crystal, case, theory, remark, result
(0001)-oriented wurtzite AlN between short-circuited titanium-terminated TiN(111) electrodes, "8 cation planes thick, rock-salt TiN strained to fit the film, abrupt single-domain model, with 1 N added for each outermost cation at its top interface, polarized away from the top interface", RPBE on r2SCAN+rVV10 geometries, not checked against measurements; an electrode reconstructed; sensitive to spin in the reference capacitor, top-contact Schottky barrier for electrons minus that of the stoichiometric contact 1.56 eV
"shorted FeCAP made of (001)-oriented Pca21 Hf0.5Zr0.5O2 and (100)-oriented, oxygen-terminated RuO2 electrodes", "8 cation planes thick, ordered alloy, rutile RuO2 strained to fit the film, abrupt single-domain model, polarization counted from cubic fluorite, with 1 O added for each outermost cation at its top interface, polarized toward the top interface", r2SCAN+rVV10, "not checked against measurements; carriers spilled into the film in r2SCAN+rVV10, so barriers and fields reflect a pinned band edge, not the interface; sensitive to spin in the reference capacitor; the reference film became distorted at an interface", top-contact Schottky barrier for electrons minus that of the stoichiometric contact 3.02 eV
"capacitor stack at 0 V (film: wurtzite Al0.67Sc0.33N (0001), both electrodes: Ru (0001))", "8 cation planes thick, ordered alloy with zigzag chains of the rarer cation, hcp Ru strained to fit the film, abrupt single-domain model, with 2/3 N added for each outermost cation at its top interface, polarized away from the top interface", PBEsol on r2SCAN+rVV10 geometries, not checked against measurements, top-contact Schottky barrier for electrons minus that of the stoichiometric contact 0.87 eV
"shorted FeCAP made of (001)-oriented Pca21 Hf0.5Zr0.5O2 and (111)-oriented, titanium-terminated TiN electrodes", "8 cation planes thick, ordered alloy, rock-salt TiN strained to fit the film, abrupt single-domain model, polarization counted from cubic fluorite, with 1/2 O removed for each outermost cation at its top interface, polarized toward the top interface", LDA on r2SCAN+rVV10 geometries, not checked against measurements; the film became distorted at an interface; the reference film became distorted at an interface, top-contact Schottky barrier for electrons minus that of the stoichiometric contact 0.03 eV
shorted metal-ferroelectric-metal structure of Pca2_1 ZrO2(001) with Mo(110) as top and bottom electrodes, "8 cation planes thick, bcc Mo strained to fit the film, abrupt single-domain model, polarization counted from cubic fluorite, with 1/2 N added for each outermost cation at its top interface, polarized toward the top interface", PBEsol on r2SCAN+rVV10 geometries, not checked against measurements, top-contact Schottky barrier for electrons minus that of the stoichiometric contact -0.47 eV
wurtzite Al0.67Sc0.33N(0001) thin-film capacitor with its top and bottom Pt(111) electrodes shorted together, "8 cation planes thick, ordered alloy with zigzag chains of the rarer cation, fcc Pt strained to fit the film, single domain, with 1/3 F added for each outermost cation at its top interface, polarized toward the top interface", r2SCAN+rVV10, not checked against measurements, top-contact Schottky barrier for electrons minus that of the stoichiometric contact -1.29 eV
a shorted capacitor of polar (Pca21) Hf0.5Zr0.5O2 (111) between Ir(111) electrodes, "6 cation planes thick, ordered alloy, fcc Ir strained to fit the film, abrupt single-domain model, polarization counted from cubic fluorite, with 1 O removed for each outermost cation at its top interface, polarized away from the top interface", TASK on r2SCAN+rVV10 geometries, not checked against measurements, top-contact Schottky barrier for electrons minus that of the stoichiometric contact -0.64 eV
"short-circuited Pt/BaTiO3/Pt heterostructure (tetragonal P4mm film, all layers (001)-oriented)", "17 cation planes thick, ending in BaO, fcc Pt strained to fit the film, abrupt single-domain model, with La in place of all the outermost cations at its top interface, polarized away from the top interface, reached by spontaneous reversal from the opposite polarity", TASK on r2SCAN+rVV10 geometries, not checked against measurements, shift of the top interface's electron barrier from the stoichiometric interface's (with the stoichiometric capacitor polarized the opposite way) -0.01 eV
shorted metal-ferroelectric-metal structure of Pca2_1 Hf0.5Zr0.5O2(001) with W(110) as top and bottom electrodes, "8 cation planes thick, ordered alloy, bcc W strained to fit the film, single domain, polarization counted from cubic fluorite, with Ge in place of all the outermost cations at its top interface, polarized toward the top interface", LDA on r2SCAN+rVV10 geometries, not checked against measurements; an interface reacted, top-contact Schottky barrier for electrons minus that of the stoichiometric contact -0.52 eV
shorted metal-ferroelectric-metal structure of Pca2_1 ZrO2(001) with W(110) as top and bottom electrodes, "8 cation planes thick, bcc W strained to fit the film, abrupt single-domain model, polarization counted from cubic fluorite, with 1/2 O added and 1/2 H added for each outermost cation at its top interface, polarized toward the top interface", r2SCAN+rVV10, not checked against measurements, top-contact Schottky barrier for electrons minus that of the stoichiometric contact -0.60 eV
shorted metal-ferroelectric-metal structure of Pca2_1 HfO2(001) with W(110) as top and bottom electrodes, "8 cation planes thick, bcc W strained to fit the film, abrupt single-domain model, polarization counted from cubic fluorite, with 1 O removed for each outermost cation at its top interface, polarized away from the top interface", PBEsol on r2SCAN+rVV10 geometries, not checked against measurements, top-contact Schottky barrier for electrons minus that of the stoichiometric contact -0.16 eV
"capacitor stack at 0 V (film: wurtzite AlN (0001), both electrodes: Ru (0001))", "8 cation planes thick, hcp Ru strained to fit the film, abrupt single-domain model, with 1/3 N removed for each outermost cation at its top interface, polarized away from the top interface", LDA on r2SCAN+rVV10 geometries, not checked against measurements; sensitive to the k-mesh in the reference capacitor, top-contact Schottky barrier for electrons minus that of the stoichiometric contact -0.61 eV
ferroelectric orthorhombic (Pca2_1) Hf0.5Zr0.5O2(001) sandwiched between RuAl(110) electrodes under short-circuit conditions, "8 cation planes thick, ordered alloy, CsCl-type RuAl strained to fit the film, abrupt single-domain model, polarization counted from cubic fluorite, with 1/2 O removed for each outermost cation at its top interface, polarized toward the top interface", TASK on r2SCAN+rVV10 geometries, not checked against measurements, top-contact Schottky barrier for electrons minus that of the stoichiometric contact -0.04 eV
a shorted capacitor of tetragonal (P4mm) PbTiO3 (001) between RuO2-ended SrRuO3(001) electrodes, "17 cation planes thick, ending in PbO, cubic perovskite SrRuO3 strained to fit the film, abrupt single-domain model, with La in place of all the outermost cations at its top interface, polarized away from the top interface, reached by spontaneous reversal from the opposite polarity", TASK on r2SCAN+rVV10 geometries, "not checked against measurements; sensitive to spin; carriers spilled into the film in r2SCAN+rVV10, so barriers and fields reflect a pinned band edge, not the interface; a band edge is near the Fermi level in r2SCAN+rVV10, so carriers may spill into the film in the reference capacitor", shift of the top interface's electron barrier from the stoichiometric interface's (with the stoichiometric capacitor polarized the opposite way) 0.83 eV
"shorted FeCAP made of (001)-oriented Pca21 Hf0.5Zr0.5O2 and (111)-oriented, tantalum-terminated TaN electrodes", "8 cation planes thick, ordered alloy, rock-salt TaN strained to fit the film, abrupt single-domain model, polarization counted from cubic fluorite, with 1 O added for each outermost cation at its top interface, polarized toward the top interface", LDA on r2SCAN+rVV10 geometries, not checked against measurements; an electrode reconstructed; an electrode reconstructed in the reference capacitor, top-contact Schottky barrier for electrons minus that of the stoichiometric contact -0.95 eV
slab of Pca2_1 Hf0.5Zr0.5O2(001) in contact on both sides with the Si face of short-circuited CoSi2(001) electrodes, "8 cation planes thick, ordered alloy, fluorite-type CoSi2 strained to fit the film, abrupt single-domain model, polarization counted from cubic fluorite, with 1/2 H added for each outermost cation at its top interface, polarized away from the top interface", TASK on r2SCAN+rVV10 geometries, not checked against measurements; the electrode is strained by up to 5.1%, top-contact Schottky barrier for electrons minus that of the stoichiometric contact -0.12 eV
short-circuited Rh(111)/Hf0.5Zr0.5O2(111)/Rh(111) capacitor with the film in the ferroelectric Pca2_1 phase, "6 cation planes thick, ordered alloy, fcc Rh strained to fit the film, abrupt single-domain model, polarization counted from cubic fluorite, with 1/2 O added and 1/2 H added for each outermost cation at its top interface, polarized toward the top interface", PBEsol on r2SCAN+rVV10 geometries, not checked against measurements, top-contact Schottky barrier for electrons minus that of the stoichiometric contact 0.36 eV
"shorted FeCAP made of (001)-oriented Pca21 HfO2 and (111)-oriented, titanium-terminated TiN electrodes", "8 cation planes thick, rock-salt TiN strained to fit the film, abrupt single-domain model, polarization counted from cubic fluorite, with 1 O added for each outermost cation at its top interface, polarized toward the top interface", r2SCAN+rVV10, not checked against measurements, top-contact Schottky barrier for electrons minus that of the stoichiometric contact -0.45 eV
shorted metal-ferroelectric-metal structure of Pca2_1 Hf0.5Zr0.5O2(001) with Mo(110) as top and bottom electrodes, "8 cation planes thick, ordered alloy, bcc Mo strained to fit the film, abrupt single-domain model, polarization counted from cubic fluorite, with 1/2 O added and 1/2 H added for each outermost cation at its top interface, polarized toward the top interface", r2SCAN+rVV10, not checked against measurements, top-contact Schottky barrier for electrons minus that of the stoichiometric contact 0.03 eV
shorted metal-ferroelectric-metal structure of Pca2_1 Hf0.5Zr0.5O2(111) with Ru(0001) as top and bottom electrodes, "6 cation planes thick, ordered alloy, hcp Ru strained to fit the film, single domain, polarization counted from cubic fluorite, with Ga in place of all the outermost cations and 1/2 O removed for each outermost cation at its top interface, polarized away from the top interface", RPBE on r2SCAN+rVV10 geometries, not checked against measurements, top-contact Schottky barrier for electrons minus that of the stoichiometric contact 0.37 eV
shorted metal-ferroelectric-metal structure of Pca2_1 HfO2(111) with Ru(0001) as top and bottom electrodes, "6 cation planes thick, hcp Ru strained to fit the film, abrupt single-domain model, polarization counted from cubic fluorite, with 1/2 O removed and 1/2 N added for each outermost cation at its top interface, polarized away from the top interface", r2SCAN+rVV10, not checked against measurements, top-contact Schottky barrier for electrons minus that of the stoichiometric contact -0.10 eV